{"compound": "Sc₃SeS₂", "space_group": "Immm", "method": "r2SCAN+rVV10", "theoretical density [g/cm^3]": 4.18, "energy relative to the most stable decomposition products [meV per atom]": 53, "E_coh per atom [eV/atom]": 5.62, "electronic density of states at the Fermi level N(E_F) [per eV per atom]": 0.51}